DFT results

Compound  Space group  Case  Theory  Remark  Result
D022 NbPd3  I4/mmm  Si substituting for Pd (site 1 of 2), 3.7% Si  DFT-r2SCAN  -  density of states within about 0.4 eV of the Fermi level 0.479 states/eV per atom
rhombohedral Hf4MoC3N2  R-3m  neutral vacant C site (VC) (next to 3 Hf and 3 Mo), simulation box of 30 atoms  SG4  -  density of states within about 0.4 eV of the Fermi level 0.265 states/eV per atom
tetragonal Ti2FeCoSb2  I-42d  -  MS1  -  density of states within about 0.4 eV of the Fermi level 0.319 states/eV per atom; spin polarisation near the Fermi level -81.15 %; largest spin moment on one atom 1.508 μB
orthorhombic ordered Mg0.5Zn1.5Ga  Immm  -  DFT-HSE06  -  density of states within about 0.4 eV of the Fermi level 0.244 states/eV per atom
hexagonal Zr2PbC  P63/mmc  neutral vacant Pb site (VPb), simulation box of 32 atoms  HISS  -  density of states within about 0.4 eV of the Fermi level 0.378 states/eV per atom
tetragonal TaCoAl5  P4/mmm  Pd on the Co site (PdCo), substituted fraction x = 1/4  DFT-HSE06  -  density of states within about 0.4 eV of the Fermi level 0.375 states/eV per atom
B2 NiAl  Pm-3m  Re substituting for Ni, 1 in 16  DFT (LDA)  -  density of states within about 0.4 eV of the Fermi level 0.448 states/eV per atom
monoclinic LiBa2Fe2N3  C2/c  -  MS1  -  density of states within about 0.4 eV of the Fermi level 0.168 states/eV per atom; largest spin moment on one atom 2.316 μB
tetragonal Mn6FePt  P4/mmm  Os on the Fe site (OsFe), substituted fraction x = 1/4  DFT-r2SCAN  doubtful  density of states within about 0.4 eV of the Fermi level 0.778 states/eV per atom; spin polarisation near the Fermi level -29.23 %; net spin moment of the cell 57.43 μB; largest spin moment on one atom 3.888 μB
NiAs-type PtSn  -  Si on the Pt site (SiPt), substituted fraction x = 1/16  DFT-r2SCAN  -  density of states within about 0.4 eV of the Fermi level 0.381 states/eV per atom
Pt2S3  C2/m  Se substituting for S (site 3 of 3), 1 in 18  optB88-vdW  -  density of states within about 0.4 eV of the Fermi level 0.246 states/eV per atom
trigonal molybdenum phosphide (MoP)  P3m1  Bi on the Mo site (BiMo), substituted fraction x = 1/18  DFT-PBEsol  -  density of states within about 0.4 eV of the Fermi level 0.401 states/eV per atom
triclinic Ti4Ir3  P-1  -  r²SCAN+SOC  -  density of states within about 0.4 eV of the Fermi level 0.748 states/eV per atom
rhombohedral Zr4P3S  R-3m  neutral vacant S site (VS), simulation box of 32 atoms  r²SCAN+SOC  -  density of states within about 0.4 eV of the Fermi level 0.469 states/eV per atom
tetragonal Zr4FeCo  I422  Hf on the Zr site (HfZr), substituted fraction x = 1/16  optB88-vdW  -  density of states within about 0.4 eV of the Fermi level 1.054 states/eV per atom
orthorhombic La5NiTe2  Pbam  -  HSEsol  -  density of states within about 0.4 eV of the Fermi level 0.934 states/eV per atom
triclinic HfTaSe4  P-1  -  rev-vdW-DF2  -  density of states within about 0.4 eV of the Fermi level 0.389 states/eV per atom
Hf4ZnGaN2  P-6m2  neutral Zn vacancy, 32-atom cell  DFT-PBEsol  -  density of states within about 0.4 eV of the Fermi level 0.402 states/eV per atom
tetragonal Hf4Ir3Zn  I4/mmm  -  MGGAC  -  density of states within about 0.4 eV of the Fermi level 0.509 states/eV per atom
hexagonal SrCu3Ge2  P63/mmc  neutral vacant Ge site (VGe), simulation box of 36 atoms  DFT-r2SCAN  -  density of states within about 0.4 eV of the Fermi level 0.391 states/eV per atom
trigonal HfNb2VN4  P3m1  neutral vacant N site (Va_N) (next to 3 Hf and 3 Nb), simulation box of 32 atoms  MS-PBEl  -  density of states within about 0.4 eV of the Fermi level 0.378 states/eV per atom
orthorhombic ZrNiB4  Cmmm  -  DFT-HSE06  -  density of states within about 0.4 eV of the Fermi level 0.227 states/eV per atom
cubic perovskite BaMoO3  Pm-3m  -  TM  -  density of states within about 0.4 eV of the Fermi level 0.393 states/eV per atom
tetragonal La12Y3In  P4/mmm  neutral vacant La site (VLa) (site 4 of 5), simulation box of 32 atoms  DFT-PBEsol  -  density of states within about 0.4 eV of the Fermi level 1.452 states/eV per atom